{"formula": "*RhCl3 → *RhCl2 + *Cl on Rh(111) predosed with hydrogen to 11.9 atoms nm⁻²", "case": "cell cross-section 1.01 nm^2", "xc": "rev-vdW-DF2", "d(Rh–Cl) at the transition state for the bond being cleaved [Å]": 3.12, "ν‡ (magnitude of the imaginary frequency, fixed slab) [cm^-1]": 84, "net QTAIM charge on the adsorbate in the transition state [e]": -0.71, "zero-point energy correction to the forward activation energy [eV]": -0.01}